First-principles data

[r2SCAN] W2NbC2Si [No. 38]: volumetric mass density = 11.29 g/cm3, average nearest-neighbor distance = 2.273 Å, lattice constant a = 2.846 Å, lattice parameter b = 2.905 Å, c-axis lattice parameter = 18.23 Å, ⟨d_NN⟩ (Nb site, 2-fold coordination) = 2.226 Å
[SevenNet-0 (machine-learned potential)] ordered Cd0.25Zn0.75Se0.75Te0.25 [No. 156], +1.5% uniaxial strain along [11-20], other dimensions held (remark: without LO-TO splitting): highest Γ-point phonon frequency = 200 cm-1
[r2SCAN] Ti3TaNb2Mo3Al3 [No. 35]: average nearest-neighbor distance around Ta (CN = 14) = 2.963 Å
[HSE12s] LiSe8 [C2]: N(E) within ~0.2 eV of E_F = 0.224 states/eV per atom